First-principles data

HfZr2Rh2NiAl3 in Amm2 by PBEsol -> volume 16 Å³ per atom